NiBiF$_{5}$ (space group C2/c, no. 15), point defect $\mathrm{Pb_{Bi}}$, substituted fraction x = 1/4 by r²SCAN+rVV10 (remark: not the ground state; doubtful: it includes the strain energy of another functional's geometry) -> substitution energy 1.13 eV